Computed values

At the hybrid DFT (HSE06) level, the vacancy–N complex (VZn–NO) in B4 ZnO (charge 0, spin 1/2, about C1 symmetry, nucleus: Zn with 3 O at 1.96 to 2.02 Å and 1 N at 1.99 Å, 1.99 Å from the atom with the most spin) (remark: this charge is never the stable one; the sign means little, as η is near 1) shows a quadrupole coupling constant of ⁶⁷Zn of -18.0 MHz and an EFG asymmetry parameter η of 0.95.